crystal	space group	case	functional	average surface energy of the equilibrium crystal shape from slabs relaxed only with a machine-learning potential [J/m^2]	surface area contribution of the main facet family to the equilibrium morphology (slabs optimised with an ML potential alone) [%]	equilibrium morphology flatness (slabs optimized with a machine-learning force field alone)	equilibrium crystal shape (ECS) elongation from MLIP-only slab relaxations	Wulff particle sphericity Ψ (slabs relaxed by MLFF only)	fraction of the equilibrium crystal shape covered by {001} facets, from slabs relaxed only with a machine-learned potential [%]
ScOs3B4	Cmcm	face: (0 0 1)	PET-OMat, on slabs that it relaxed and DFT didn't	2.36	40	1.16	1.03	0.93	8